First-principles data

1. Sr4GeSI2 (space group P2/m, No. 10): r2SCAN lowest optical phonon at the zone centre (negative if imaginary) 50.20 cm⁻¹
2. Hf2Mo (space group Cmcm): r2SCAN lowest optical phonon at the zone centre (negative if imaginary) 71.15 cm⁻¹
3. ZnAg2Cl4 (space group I-4, No. 82): r2SCAN+D4 electron effective mass 0.37 m_e
4. TiPt3 (space group I4/mmm): HSE06 calculated band gap 0.0 eV
5. Hf2MoSiC4 (space group P3m1): HSE06 bulk modulus 189 GPa
6. GaAuY (space group P63/mmc, No. 194): MACE-MPA-0 (machine-learned potential) (remark: without LO-TO splitting) highest zone-center phonon 188 cm-1
7. RuPt4 (space group I4/m): SevenNet-l3i5 (machine-learned potential) formation energy 0.0 eV/atom
8. Pt2FeMg (space group P4/mmm, No. 123): BEEF-vdW volume 15 Å³/atom